Calculated properties

*CH₃CHCHCH₂ → *CH₂CHCHCH₂ + *H over Mo(110) / rev-vdW-DF2 (remark: this method missed its lab check) / Ea from the adsorbed reactant: 0.32 eV
reaction Ru(C2H5)(Cp)* → Ru(Cp)* + C2H5* on Ru(10-11) / rev-vdW-DF2 (remark: this method missed its lab check; the barrier may be far too high, as the path may not begin at the reactant's lowest pose) / Ea from the adsorbed reactant: 0.76 eV
reaction Rh(EtCp)(cod)* → Rh(cod)* + (EtCp)* on Rh(111), cod: 1,5-cyclooctadiene / RPBE//rev-vdW-DF2 (remark: the path may rise further; only an estimate, as no saddle converged; the reactant is unbound in this method, so this means little) / Ea from the adsorbed reactant: 0.75 eV
the reaction HI* → H* + I* on Si-terminated NiSi2(111) / rev-vdW-DF2 (remark: this method missed its lab check) / Ea from the adsorbed reactant: 0.17 eV / transition-state energy relative to the gas-phase reactant: -0.11 eV
the reaction Ta(N(CH3)2)(NH3)* → Ta(NH3)* + N(CH3)2* on N-terminated ε-TaN(10-11) / optB88-vdW//rev-vdW-DF2 (remark: the same calculation in rev-vdW-DF2 missed its lab check) / Ea from the adsorbed reactant: 0.84 eV
Mo(NH)I(ad) → Mo(NH)(ad) + I(ad) on β-Mo₂N(001) (Mo/N-terminated) / r2SCAN+rVV10//rev-vdW-DF2 (remark: the same calculation in rev-vdW-DF2 missed its lab check; the program warned about an electronic state) / Ea from the adsorbed reactant: 0.48 eV
elementary step *Ti(NH)Cl₃ → *Ti(HCl)NCl₂ on the N/Ti-terminated (100) surface of TiN / RPBE//rev-vdW-DF2 (remark: the top lies below the separated reactants or products) / Ea from the adsorbed reactant: 2.13 eV
dissociation of SiClN(CH₃)₂* into SiN(CH₃)₂* and Cl* on Si-terminated hexagonal MoSi₂(10-11) / rev-vdW-DF2 (remark: this method missed its lab check) / Ea from the adsorbed reactant: 0.56 eV